Calculated properties

| Formula | System | Method | Remark | Stable charge across the gap of Si [e] |
|---|---|---|---|---|
| Si dangling bond (backed by two Si and one O) with added H near the interface of HfO2/nitrided SiO2 on Si(001) | depth 0.4 Å in the Si, upper (001) face against SiO2, interface 1 | r²SCAN | one site in one model; shallow levels aren't counted; a lower structure may be missing | 0.00 |
| Si dangling bond (backed by two Si and one O) with added OH near the interface of HfO2 on Si(001) | 0.6 Å from the bottom HfO2/Si(001) interface (interface 2), on the Si side | HSE06 | one site in one model; shallow levels aren't counted; a lower structure may be missing | 0.00 |
| SiO2/Si(001) interface | Si dangling bond (backed by three Si, a model of the Pb1 centre) with added OH near the interface, d_int = 0.7 Å (in Si, from interface #2) | HISS | one site in one model; shallow levels aren't counted; a lower structure may be missing | 0.00 |
| a Si dangling bond (backed by two N and one O) with added NH2 near the interface of Si4O5N2 on Si(001) | 1.9 Å into the amorphous Si4O5N2 from interface 1 | HISS | one site in one model; shallow levels aren't counted; a lower structure may be missing | 0.00 |
| interstitial H near the interface of ZrO2/SiO2 on Si(001) | 1.0 Å into the Si from interface 1, the upper (001) face of Si against SiO2, bonded to 2 Si at charge +1, bonded to 1 Zr at charge -1 | r²SCAN | one site in one model; shallow levels aren't counted; its depth differs with its charge | -1 |